[r2SCAN with semicore states] low-density a-InGaZnO₄ (ρ = 5.24 g/cm³), O atom (bonded to 2 In, 1 Ga and 1 Zn at 1.82 to 2.65 Å), undefected host, quenched structure no. 6 (remark: such values missed their lab check; a learned potential made the glass): nuclear quadrupole coupling constant C_Q of ¹⁷O = -4.24 MHz